Calculated properties

r2SCAN+rVV10 predicts that P on Ni sites at the coincidence-matched interface of bilayer graphene with NiAl(110) (one solute atom per 1.04 nm², matched at 9:20 surface cells, rotated by 30°, graphene strained by 0.8% and -1.2%) (remark: not checked against measurements; an idealized interface, with no sites tried inside the graphene) has a free-surface segregation energy from a substitutional site in bulk NiAl (negative if bound) (solute on the NiAl fracture surface) of -1.96 eV.